Calculated properties

With r2SCAN, we obtain for Zr at the Σ13 symmetric tilt grain boundary of bcc Mo with boundary plane (510) and tilt axis [001] (Mo substitutional site, 3.5 Å off the boundary plane, 1 solute/0.76 nm²) (remark: this method missed its lab check) a segregation energy from a substitutional site in bulk Mo (negative if bound) of -0.08 eV.